{"compound": "beta-sodium azide", "system": "pressure: 3 GPa", "method": "DFT-PBEsol", "remark": "without LO-TO splitting", "top zone-centre optical mode [cm-1]": 2293}
{"compound": "cubic NaAg2", "space_group": "Fd-3m", "method": "DFT-PBEsol", "remark": "without LO-TO splitting", "top zone-centre optical mode [cm-1]": 221}
{"compound": "antifluorite rubidium sulphide", "system": "pressure: 6 GPa", "method": "DFT (LDA)", "remark": "without LO-TO splitting", "top zone-centre optical mode [cm-1]": 226}
{"compound": "nickeline (nickel arsenide)", "method": "PET-OMAD-S (machine-learned potential)", "remark": "without LO-TO splitting", "top zone-centre optical mode [cm-1]": 295}